First-principles data

MnP-type PtGe [Pnma], (100) surface, 5.7 Å film by DFT-LDA -> γ$_{surf}$ 1.64 J/m^2
LaCuOS (lanthanum copper oxysulfide) [P4/nmm], (100) slab, 7.9 Å film by SevenNet-l3i5 (machine-learned potential) -> γ$_{surf}$ 0.65 J/m^2
TiTaSi$_4$ (110) surface [F222], 8.3 Å film by r2SCAN meta-GGA -> γ$_{surf}$ 2.55 J/m^2
Na [P63/mmc], (0001) surface, 12.4 Å film by PBEsol+D3(BJ) -> γ$_{surf}$ 0.35 J/m^2 [experimental value: Na (bcc, Im-3m): mean surface energy 0.273 J/m² (polycrystal, ultrasonic measurement)]
Sc$_2$InN$_3$ (10-10) surface [P-3m1], 8.5 Å film by PET-OMat-S (machine-learned potential) -> γ$_{surf}$ 2.57 J/m^2
Ni$_2$GeSi (010) surface [Pmc2$_1$], 11.2 Å film by DFT (PBEsol) -> γ$_{surf}$ 2.25 J/m^2
rhombohedral Sb [R-3m], (0001) surface, 7.4 Å film by DFT (PBEsol) -> γ$_{surf}$ 0.28 J/m^2
MoP4 [C2/c], (001) surface, 10.8 Å film by DFT (PBEsol) -> γ$_{surf}$ 1.18 J/m^2
AlAs (aluminium arsenide), (110) slab, 12.2 Å film by SevenNet-0 (machine-learned potential) -> γ$_{surf}$ 0.59 J/m^2
Cd2SSe [P3m1], (11-20) surface, 6.4 Å film by PET-OMAD-S (machine-learned potential) -> γ$_{surf}$ 0.35 J/m^2
MgNiO$_2$ (11-20) surface [R-3m], 4.5 Å film by DFT (PBE) -> γ$_{surf}$ 1.75 J/m^2
α-zirconium monosilicide (100) surface, 6.9 Å film by r2SCAN meta-GGA -> γ$_{surf}$ 2.43 J/m^2
PdNiSi2 [Pmc21], (010) surface, 5.8 Å film by PET-OMat-S (machine-learned potential) -> γ$_{surf}$ 1.54 J/m^2
t-zirconium(IV) oxide (100) surface, 7.2 Å film by vdW-DF-cx (remark: doubtful: it includes the strain energy of another functional's geometry) -> γ$_{surf}$ 1.28 J/m^2 [experimental value: ZrO2 (tetragonal, P42/nmc): mean surface energy 0.9 J/m² (powder, nanostructure, surface enthalpy, nanocrystalline, area from XRD crystallite size, oxide melt solution calorimetry)]
CdZn$_4$S$_4$Se (11-20) surface [R3m], 5.8 Å film by PET-MAD-S 1.6 (machine-learned potential) -> γ$_{surf}$ 0.50 J/m^2
ferroelectric lithium metatantalate (11-20) surface [R3c], 10.4 Å film by vdW-DF (remark: doubtful: it includes the strain energy of another functional's geometry) -> γ$_{surf}$ 1.25 J/m^2